Computed values

formula & space group & system & theory & mean density of states in a window of roughly ±0.4 eV centred on E$_F$ [states/eV per atom] \\
\hline
Nb1 Si6 Ti2 & C222 & neutral missing silicon atom (14-fold site), 36-atom cell & PBEsol & 0.428 \\